Simulation summary

PBEsol gives LaBiAl<sub>2</sub>O<sub>6</sub> (space group I4mm) (remark: doubtful: the cell and its end members may not have kept one structure) an energy of mixing from BiAlO3 and LaAlO3 in the P4mm structure of 5.464 meV/atom.